Calculated properties

aqueous [Zr(C3H2O4)2(OH)(H2O)2]⁻ (pentagonal bipyramidal, singlet, ligand bound by 4 carboxyl O; ligand, in any protonation state: malonate) was studied in B3LYP-D4/C-PCM with 12 explicit outer waters, where its ⟨r(Zr–O_carboxyl)⟩ equals 2.154 Å, its ⟨r(Zr–O_OH)⟩ equals 2.020 Å, its Zr–water bond distance (avg.) equals 2.270 Å, its count of donated hydrogen bonds to outer-sphere water equals 4 and its number of H-bonds accepted from outer-shell waters equals 8.